## Nb4O5 (space group P42/nmc), biaxial ε_∥ = +1.2%, (100) plane
DFT (PBEsol) results
calculated bandgap energy: 0.00 eV

## W5Mo7 (space group P2/m), +2% equibiaxial strain in (001), other strain components zero
MS2 results
calculated bandgap energy: 0.00 eV